First-principles data

titanium monoboride (001) (Pnma) on a lead bromide (101) (Pnma) substrate by r2SCAN+rVV10 (remark: this method failed a lab check: work of separation) -> work of interfacial separation 1.68 J/m^2
Ru2Si/silicon(100) stack, with Bi segregation by r2SCAN with HSE06 band edges (remark: this method failed its lab check) -> n-SBH 0.43 eV, p-SBH 0.69 eV
germanium diiodide/molybdenum disulfide bilayer by HSE06 with r2SCAN's spin-orbit shift -> calculated band gap of MoS2 2.074 eV, calculated band gap of GeI2 2.665 eV
Ti3Rh5/3C-SiC(100) stack by r2SCAN -> interfacial energy γ 1.51 J/m^2
AlGaN2(010) (Pmc21) on a tungsten disilicide (001) (I4/mmm) substrate by r2SCAN+rVV10 (remark: an idealized interface; this method failed its lab check) -> ion-relaxed inverse interfacial capacitance C_i⁻¹ 0.4 m²/F, additional equivalent oxide thickness (EOT) including ionic relaxation 0.1 angstrom
platinum digermanide/c-BN(110) stack by r2SCAN -> interfacial energy γ 3.83 J/m^2
Mo3Ga(100) (Pm-3n) on a germanium monosulfide (001) (Pnma) substrate by r2SCAN+rVV10 (remark: this method failed a lab check: work of separation) -> work of interfacial separation 2.51 J/m^2
gallium nitride–Ge0.8Sc0.2O1.9 interface by r2SCAN with hybrid band edges (remark: a learned potential made the glass) -> valence band offset (barrier for holes from GaN into Ge0.8Sc0.2O1.9) 2.045 eV